Calculated properties

gas-phase reaction HfCl4 + SiH(NH2)3 → HfHCl3 + SiCl(NH2)3, second reactant: a molecular model of a hydride on nitride; surface modeled: silicon nitride; ωB97M-V//ωB97X-D3(BJ) (remark: another of the model's groups binds in the highest saddle, which may lie too low); Eckart transmission coefficient for the highest-energy transition state at 100 °C: 1; Eckart transmission coefficient for the highest-energy transition state at 200 °C: 1; Eckart transmission coefficient for the highest-energy transition state at 300 °C: 1; Eckart transmission coefficient for the highest-energy transition state at 400 °C: 1
gas-phase dissociative ionization e⁻ + Ru(EtCp)Et(CO)2 → RuEt(CO)2 + EtCp⁺ + 2 e⁻; PBE0-D3(BJ)//ωB97X-D3(BJ) (remark: not checked against measurements; a ground state's spin is unsure); minimum energy thermochemically required for the reaction at 0 K: 11.44 eV
low quartz (SiO2), oxygen self-interstitial, total spin moment of 1 μB in the -1 charge state and 0 μB in the -2 charge state, with a metastable structure in the -2 charge state; r²SCAN (remark: other motions may carry the capture; the carrier changes its orbital on the way; such barriers missed their lab check, and real ones can be far lower); Marcus barrier for hole capture in charge state -2: 0.56 eV
P_Se in free-standing puckered monolayer GeSe; rev-vdW-DF2 (remark: a carrier spreads over the cell; not checked against measurements); formation energy when neutral (from black P and solid Se): 1.22 eV
the aqueous conversion of [MoO(OH)5]²⁻ (distorted octahedral, doublet) to [MoO2(OH)3]²⁻ (trigonal bipyramidal, doublet), balanced by liquid water; LC-ωPBE-D3(BJ)/SMD//B3LYP-D4 with no outer waters (remark: not checked against measurements); change in standard Gibbs free energy at 25 °C: -11.7 kJ mol⁻¹
aqueous conversion of [Mg(C2H4NO2)(H2O)4]⁺ (octahedral, singlet, ligand bound by 1 amine N and 1 carboxyl O) to [Mg(C2H4NO2)(H2O)3]⁺ (trigonal bipyramidal, singlet, ligand bound by 1 amine N and 1 carboxyl O), balanced by liquid water; ligand, in any protonation state: glycinate; ωB97M-V/SMD//B3LYP-D4 with no outer waters (remark: not checked against measurements); change in standard Gibbs free energy at 25 °C: 13.9 kJ mol⁻¹
amorphous indium gallium zinc oxide with an atomic ratio of In:Ga:Zn = 1:3:6, O atom (bonded to 1 In, 1 Ga and 2 Zn; 2.63 Å from the defect) at an O vacancy (charge 0; the missing O was bonded to 1 Ga and 3 Zn; nearest metals Zn at 1.5 Å, Ga at 1.5 Å, Zn at 2.0 Å, Zn at 2.3 Å and Zn at 3.4 Å); LAK on r2SCAN geometries (remark: such values missed their lab check; a learned potential made the glass); NQCC C_Q for ¹⁷O: -2.69 MHz
an antiparallel bilayer of HfS2 on H-MoTe2 in AbA BaC stacking, sites lettered from the bottom, anions in capitals, strained to a common lattice; rev-vdW-DF2 (remark: not checked against measurements; rough, as the gap is nearly or fully closed; sensitive to the choice of valence shells); spacing of the atomic planes bounding the van der Waals gap: 3.255 angstrom
bare Cu(111) slab, dicarbonyl(methylcyclopentadienyl)(nitrosyl)molybdenum adsorbed, 0.88 nm² surface unit cell; r2SCAN+rVV10; minimum interatomic distance between C of the adsorbed molecule and Cu of the substrate surface: 1.95 angstrom; minimum interatomic distance between Mo of the adsorbed molecule and Cu of the substrate surface: 2.84 angstrom; maximum adsorption-induced Mo–C bond stretching in the molecule: 8 %; Bader charge of the adsorbate: -0.22 e
gas-phase reaction WBr3 → WBr2 + Br; a collision-limit estimate on CCSD(T)//PBE0-D3(BJ) with Lindemann falloff (remark: not checked against measurements; a ground state's spin is unsure); common logarithm of an upper bound to k in s⁻¹ at 300 °C, N2 bath gas at 100 Pa: -19.1
ClF3 adsorbed on Ir(111)-(2×2)-O with 0.25 ML O in fcc hollows, molecular adsorption, coverage 0.98 nm⁻²; rev-vdW-DF2 (remark: not checked against measurements; partly dissociated, with a bond stretched by over 18%; at best metastable, as a reacted form is lower in r2SCAN+rVV10); E_ads (negative for stable adsorption): -0.83 eV
step in which adsorbed WO(OH) and adsorbed H react to give adsorbed WO and adsorbed H2O on W(110); optB88-vdW//rev-vdW-DF2 (remark: this method puts whole depositions too far uphill); reaction energy E_rxn, non-interacting separate adsorbates: 2.09 eV
diamond cubic Si (space group Fd-3m), complex of substitutional aluminum and substitutional nitrogen, charge -1, spin 1/2, about Cs symmetry, nucleus: Si with 4 Si at 2.35 to 2.36 Å, 3.77 Å from the atom with the most spin; r2SCAN on HSE06 geometries (remark: the isotropic part lacks core polarization); isotropic HFCC of ²⁹Si: -32.4 MHz; silicon-29 dipolar hyperfine coupling constant (A∥ − A_iso)/2: -3.47 MHz
dimerized Ge(100) slab (2×1 reconstruction, one terminal H per dimer atom), gain peak (mostly the symmetric C-H stretch of CH3 bonded to N) in the infrared difference spectrum (after less before, reacting groups only, field normal to the surface, 20 cm-1 line width) of the step Ge-H* + Hf(NMe2)4 → Ge-Hf(NMe2)3* + HNMe2, 1.3 nm² supercell; r2SCAN+rVV10 (remark: not checked against measurements; this method's intensities are noisy on Si and Ge, and weak ones by twofold or more; the product may have lower forms); increase in infrared intensity per cell (equivalent single line of the same height): 64 km/mol
amorphous In-Ga-Zn oxide (In:Ga:Zn = 2:2:1), O atom (bonded to 1 In and 2 Ga at 1.86 to 2.20 Å), defect-free, quenched sample 2; r²SCAN (remark: such values missed their lab check; a learned potential made the glass; the sign means little, as η is near 1); NQCC C_Q for ¹⁷O: -2.38 MHz; electric field gradient asymmetry parameter: 0.97
in-layer Pt interstitial defect in free-standing ML 1T-PtSe2; r2SCAN+rVV10 (remark: the same atoms are lower as another defect; such values missed their lab check); (+/0) level relative to the valence band maximum: 0.25 eV; (+/0) level's depth below the conduction band minimum: 1.32 eV; absolute (+1/0) transition level (vacuum level = 0): -5.70 eV; (0/−) level relative to the valence band maximum: 1.37 eV; (0/−) level's depth below the conduction band minimum: 0.20 eV; absolute (0/-1) transition level (vacuum level = 0): -4.58 eV
aqueous oxidation of the Si-H bond of Si(OH)-H on an edge of a ten-atom cage cut from silicon and capped with H, as on a (100) face (a cluster model of silicon) by peracetic acid, stepwise oxidation mechanism, 3 additional explicit waters, etchant concentration 1 mol/L; PBE0-D3(BJ)/SMD//B3LYP-D4 (remark: this method missed its lab check); ΔG‡(25 °C, largest rise from reactants or any earlier minimum): 82.7 kJ mol⁻¹; log10 of the reaction rate per bond in 1/s from the Eyring equation at 25 °C with 1 M etchant: -1.7
reaction of adsorbed Hf(NH)Cl to give adsorbed Hf(HCl)N on a slab of HfN(100) terminated by Hf/N; harmonic transition-state theory on optB88-vdW//rev-vdW-DF2 (remark: the same calculation in rev-vdW-DF2 missed its lab check on barriers; the program warned about an electronic state; probably too high; no saddle, and the path may rise further; a reactant or product has no intact minimum); log10(k_1/s⁻¹), forward step, T = 200 °C: -19.9; log10(k_1/s⁻¹), forward step, T = 300 °C: -13.8; log10(k_1/s⁻¹), forward step, T = 400 °C: -9.6
H2(ads) on H-precovered Rh(111) with an H areal density of 7.9 × 10^14 cm⁻², 1.01 nm² surface supercell; rev-vdW-DF2 (remark: this method missed its lab check on clean surfaces; it may split as it lands); E_ads − E_ads(clean surface), positive if weaker: 0.07 eV
gaseous AsHEt, name: ethylhydridoarsenic; ωB97M-V//ωB97X-D3(BJ); ionization energy (adiabatic): 7.87 eV
low-density amorphous InGaZnO4 (5.24 g/cm³), Ga atom (with a share of the trapped electrons; neighbours O at 1.87, 1.91 and 1.98 Å; nearest metal In at 2.70 Å; 1.52 Å from the defect) at an O vacancy (charge 0; the missing O was bonded to 1 In, 1 Ga and 1 Zn; nearest metals Ga at 1.5 Å, In at 1.9 Å, Zn at 3.0 Å, Zn at 3.4 Å and Zn at 3.7 Å); LAK on r2SCAN geometries (remark: such values missed their lab check; a learned potential made the glass); ⁷¹Ga C_Q: -27.7 MHz; electric field gradient asymmetry parameter: 0.54
gaseous WOBr4, name: tetrabromooxotungsten; ωB97M-V//ωB97X-D3(BJ); Br 4p AO contribution to the ionized MO (vertical ionization): 100 %; root-mean-square radius of the orbital emptied on vertical ionisation: 2.5 angstrom
bare RuAl(110), surface Ru atom (bonded to 6 Al and 4 Ru, and to C of the adsorbate; 0.1 Å above the adsorbate-free surface's top heavy atom) beside reacted COS (split into CO (on Ru) and S (on Al and Ru)), coverage 1.00 per nm²; r2SCAN+rVV10 (remark: other products may be lower); smallest bond length d(Ru–Al): 2.53 angstrom; maximum bond distance r_max(Ru–Al): 2.69 angstrom; smallest bond length d(Ru–Ru): 3.00 angstrom; maximum Ru–Ru bond length: 3.09 angstrom; d(Ru–C_ads): 1.87 angstrom
Mg-substituted wurtzite BeO (25% cation-site substitution), no applied stress, one SQS realization with cell contents Be36Mg12O48; HSE (remark: not checked against measurements); a lattice parameter: 2.843 angstrom; c lattice parameter: 4.504 angstrom
clean 2-layer Ge/Si(001)-2×1, reaction GeH4(g) → GeH3* + H* (dissociative adsorption) at the two atoms of one dimer (bare Ge and bare Ge), surface cell area 2.36 nm²; RPBE//r2SCAN+rVV10 (remark: not checked against measurements); reactant adsorption energy (negative if bound): 0.07 eV; energy change on going from the separated reactants to the product: -0.91 eV
an isolated pair of neutral Rb and Y atoms, lowest electronic state found; scalar-relativistic r2SCAN; HOMO energy at 0.7 Å: -3.47 eV; HOMO energy at 0.8 Å: -3.41 eV; HOMO energy at 0.9 Å: -3.19 eV; HOMO energy at 1 Å: -3.42 eV; HOMO energy at 1.1 Å: -3.44 eV; HOMO energy at 1.2 Å: -3.73 eV
gaseous SnCl2Br, name: bromodichlorotin; ωB97M-V without VV10//ωB97X-D3(BJ) (remark: not checked against measurements); orientationally averaged static electronic polarizability: 13.9 Å^3
amorphous Al2O3 on amorphous InGaZnO4, O atom (bonded to 2 Ga at 1.83 to 1.91 Å and 1 Zn at 2.08 Å; 1.0 Å into the amorphous InGaZnO4 from the interface) in a stack; r2SCAN ΔSCF on HSE06 geometries (remark: atoms' shifts narrowly missed their lab check; one small model of the interface); E_B − ⟨E_B⟩ for O 1s (average taken inside the amorphous InGaZnO4): 0.40 eV
an isolated pair of neutral Ca and Re atoms, lowest electronic state found, the interaction energy over the bare nuclei's repulsion; scalar-relativistic r2SCAN (remark: not checked against measurements); screening function Φ(R = 0.7 Å): 0.0205; screening function Φ(R = 0.8 Å): 0.0138; screening function Φ(R = 0.9 Å): 0.00937
Si dangling bond back-bonded to three N atoms near the interface of Si3N4 on the polar faces of Al0.25Ga0.75N, 5.1 Å into the amorphous Si3N4 from interface 2, the N face, (000-1), of Al0.25Ga0.75N against Si3N4, total charge 0, reaction: Si-H + H′2 → Si-H′ + HH′; HSE (remark: one path at one site in one model; not checked against measurements); IS energy vs. isolated neutral passivated site + H2(g): 0.51 eV; transition state (TS) energy with the non-interacting neutral passivated defect and H2 gas molecule as the reference: 2.81 eV
MoCl2Br + Br⁺ dissociation channel of isolated MoCl2Br2⁺; ωB97M-V//ωB97X-D3(BJ) (remark: not checked against measurements); dissociation energy D_0: 5.55 eV
HfO2 (space group Pca21), Si on O's site, on the 4a site with 3 Hf + 1 O neighbours at a mean 2.21 Å; G0W0@r2SCAN + r2SCAN relaxation energies (remark: an unsure finite-size correction; the host's gap may be too narrow; not converged with the cell's size; not checked against measurements); (6+/2+) level relative to the valence band maximum: 3.54 eV